DFT results

Compound  Symmetry  Theory  Result
rhombohedral Pd4SrO8  R-3m  r2SCAN shifted to the HSE06 gap  index of refraction at 589 nm for light polarized perpendicular to the c-axis 2.88; refractive index at 589 nm for light polarized along c 2.24
FrGdZnS3  Cmcm  r2SCAN+rVV10 shifted to the HSE06 gap  refractive index along the a axis at 589 nm 2.32; refractive index n_b at 589 nm 2.20; refractive index at 589 nm for light polarized along c 2.32
trigonal AlGaCu2O4  P-3m1  r2SCAN shifted to the HSE06 gap  index of refraction at 589 nm for light polarized perpendicular to the c-axis 2.35; refractive index at 589 nm for light polarized along c 2.02
tetragonal AlHg2AgTe4  I-42m  r2SCAN+rVV10 shifted to the HSE06 gap  index of refraction at 589 nm for light polarized perpendicular to the c-axis 3.71; refractive index at 589 nm for light polarized along c 3.68
orthorhombic VIBr3  Pmn21  r2SCAN+U+rVV10 shifted to the HSE06 gap  refractive index along the a axis at 589 nm 1.89; refractive index n_b at 589 nm 2.45; refractive index at 589 nm for light polarized along c 2.08
trigonal NiCm6Si2S14  P3  r2SCAN shifted to the HSE06 gap  index of refraction at 589 nm for light polarized perpendicular to the c-axis 2.68; refractive index at 589 nm for light polarized along c 2.65
trigonal Pb2TeBr2  P-3m1  r2SCAN shifted to the HSE06 gap + spin-orbit coupling  index of refraction at 589 nm for light polarized perpendicular to the c-axis 3.95; refractive index at 589 nm for light polarized along c 3.62
PbInGaF6  P312  r2SCAN shifted to the HSE06 gap + spin-orbit coupling  index of refraction at 589 nm for light polarized perpendicular to the c-axis 1.77; refractive index at 589 nm for light polarized along c 1.74
monoclinic ZrAgNaS3  P21/m  r2SCAN shifted to the HSE06 gap  refractive index at 589 nm at 38° to the c axis 2.51; refractive index n_b at 589 nm 2.86; refractive index for 589 nm light polarised at an angle of 52° to the a-axis 2.87
monoclinic Sr2Sb2O2S3  C2/m  r2SCAN shifted to the HSE06 gap  refractive index at 589 nm at 3° to the c axis 2.24; refractive index nearly perpendicular to (100) at a wavelength of 589 nm 3.69; refractive index n_b at 589 nm 4.01
orthorhombic CuCaNa2Br5  Cmc21  r2SCAN+rVV10 shifted to the HSE06 gap  refractive index along the a axis at 589 nm 1.85; refractive index n_b at 589 nm 1.84; refractive index at 589 nm for light polarized along c 1.84
monoclinic SbP5O15  P21/m  r2SCAN+rVV10 shifted to the HSE06 gap  refractive index for 589 nm light polarised at an angle of 6° to the a-axis 1.63; refractive index n_b at 589 nm 1.65; refractive index at 589 nm nearly normal to the ab plane 1.67